DFT results

reaction Mo(C6H6)2* → Mo(cyclo[CCHCHCHCHCH])(C6H6)* + H* on the (110) surface of Mo precovered with 9.1 CO per square nanometre, periodic surface cell of 1.75 square nanometres by harmonic transition-state theory on r2SCAN+rVV10//rev-vdW-DF2 (remark: the same calculation in rev-vdW-DF2 missed its lab check on clean surfaces' barriers; the barrier may be too low, as DFT didn't follow the whole path; any barrier to entering the layer is left out; DFT didn't follow the whole path; may be too fast, as any rise to the separated fragments isn't counted) -> log10 of the reaction probability per collision from the gas (300 °C, if the layer doesn't block it) 0.0